r²SCAN+rVV10 run on fluorosilicate glass (SiOF) with 7% F (modelled as Si36F8O68), one N2 molecule, at one cell's bottleneck, in a ring of 11 Si and 11 O atoms, centred 2.09 Å from the nearest atom of the undisturbed glass, closest contact N to O 2.66 Å, at the transition state (remark: the glass is a bond-switching model) finished: net Bader charge on the molecule = -0.01 e, bond distance within the molecule = 1.112 Å, maximum displacement magnitude among the glass matrix atoms = 0.72 Å, distortion energy of the glass matrix = 0.36 eV
r²SCAN+rVV10 run on amorphous HfO₂ surface with OH at an areal density of 6.7 nm⁻², surface O atom (bonded to H and 3 Hf; 3.2 Å below the adsorbate-free surface's top heavy atom) beside reacted HI (split into I (on Hf) and H (on O)), θ = 0.84 nm⁻² (remark: one small patch, and a learned potential made the glass; other products may be lower) finished: r(O-H) = 0.97 Å, d_min(O–Hf) = 2.23 Å, length of the longest oxygen–hafnium bond = 2.54 Å